Calculated properties

Calculations on Au₂CdSiSe₄ [#31] with HSE06 hybrid DFT yield a unit cell dimension a of 8.072 Å, a cell length b of 7.777 Å, a unit-cell parameter c of 6.789 Å, a ρ_calc of 6.626 g cm⁻³, an average nearest-neighbour interatomic distance of 2.377 Å and an average distance from Cd to its 6 nearest neighbors of 2.840 Å.
Calculations on Mn on the vanadium site (Mn_V) (site 2 of 2) in Ta₃NbV₂C₆ [#156] (1 in 8) with r2SCAN meta-GGA (remark: doubtful) yield a unit cell dimension a of 3.111 Å, a unit-cell parameter c of 15.01 Å, a ⟨dNN⟩ (dopant site, 6-fold coordination) of 2.131 Å and a volume change per atom of 0.364 %.
Calculations on V substituting for Hf (site 5 of 5) in Hf5Se7Te3 [P3m1] (1 in 15) with rVV10 yield a unit cell dimension a of 3.825 Å, a unit-cell parameter c of 32.03 Å, a ⟨dNN⟩ (dopant site, 6-fold coordination) of 2.711 Å and a volume change per atom of -1.066 %.
With HSE06 hybrid DFT, we obtain for Hf on the vanadium site (Hf_V) in InVO₄-V (1 in 4) a unit cell dimension a of 4.790 Å, a cell length b of 5.766 Å, a unit-cell parameter c of 5.004 Å, a ⟨dNN⟩ (dopant site, 6-fold coordination) of 2.079 Å and a volume change per atom of 5.533 %.
Calculations on Ge substituting for Sb (site 2 of 3) in Al2AsSb [Cm] (1 in 8) with r2SCAN meta-GGA yield a unit cell dimension a of 7.774 Å, a cell length b of 25.23 Å, a unit-cell parameter c of 3.808 Å, a ⟨dNN⟩ (dopant site, 6-fold coordination) of 2.619 Å and a volume change per atom of -1.692 %.
With r2SCAN meta-GGA, we obtain for Ag on the Pt site (AgPt) in Fe₂Co₂PtNi₇ [#123] (1 in 4) a unit cell dimension a of 3.550 Å, a unit-cell parameter c of 10.70 Å, a ⟨dNN⟩ (dopant site, 12-fold coordination) of 2.577 Å and a volume change per atom of 0.129 %.
With r2SCAN meta-GGA, we obtain for Pd on the Co site (PdCo) in Mn₂CoGe [#216] (1 in 8) (remark: doubtful: the cells may be in different spin or electronic states, so their differences needn't come from the stated change) a unit cell dimension a of 5.944 Å, a ⟨dNN⟩ (dopant site, 8-fold coordination) of 2.705 Å and a volume change per atom of -0.158 %.
With r2SCAN meta-GGA, we obtain for YPS [#129] a unit cell dimension a of 3.702 Å, a unit-cell parameter c of 8.497 Å, a ρ_calc of 4.333 g cm⁻³, an average nearest-neighbour interatomic distance of 2.696 Å and an average distance from P to its 4 nearest neighbors of 2.618 Å.
With r2SCAN meta-GGA, we obtain for Sc₂HfZn₆ [#191] a unit cell dimension a of 7.457 Å and a unit-cell parameter c of 3.147 Å.
Calculations on BeSb2 [C2/c] with r2SCAN meta-GGA yield a unit cell dimension a of 11.93 Å, a cell length b of 11.93 Å, a unit-cell parameter c of 9.312 Å and a conventional unit cell angle β of 108.6 deg.
Calculations on Ba on the K site (BaK) in K₄AuCuAs₂ [#12] (1 in 16) with r2SCAN meta-GGA yield a unit cell dimension a of 7.685 Å, a cell length b of 9.930 Å, a unit-cell parameter c of 5.934 Å, a ⟨dNN⟩ (dopant site, 15-fold coordination) of 3.680 Å and a volume change per atom of -0.441 %.
With r2SCAN meta-GGA, we obtain for Cl on the S site (ClS) (site 1 of 4) in CsCr₅S₈ [#12] (1 in 16) (remark: not the ground state) a unit cell dimension a of 18.15 Å, a cell length b of 3.521 Å, a unit-cell parameter c of 8.862 Å, a ⟨dNN⟩ (dopant site, 4-fold coordination) of 2.542 Å and a volume change per atom of 0.960 %.
Calculations on Zn at the B position (site 1 of 5) in MgB₇ [Imma, orthorhombic] (site fraction 1/28) with r2SCAN meta-GGA yield a unit cell dimension a of 6.021 Å, a cell length b of 10.56 Å, a unit-cell parameter c of 8.174 Å, a ⟨dNN⟩ (dopant site, 6-fold coordination) of 2.076 Å and a volume change per atom of 3.137 %.
Calculations on Mo on the Zr site (MoZr) in B1 ZrC (1 in 16) with r2SCAN meta-GGA yield a unit cell dimension a of 4.685 Å, a ⟨dNN⟩ (dopant site, 6-fold coordination) of 2.272 Å and a volume change per atom of -1.672 %.
Calculations on GaAlS₃ [#36] with r2SCAN+D3(BJ) yield a unit cell dimension a of 3.595 Å, a cell length b of 18.47 Å and a unit-cell parameter c of 5.865 Å.
With r2SCAN meta-GGA, we obtain for ScVP₂O₈ [#12] a unit cell dimension a of 7.892 Å, a cell length b of 5.273 Å, a unit-cell parameter c of 6.480 Å, a ρ_calc of 3.521 g cm⁻³, an average nearest-neighbour interatomic distance of 1.607 Å and an average distance from P to its 4 nearest neighbors of 1.537 Å.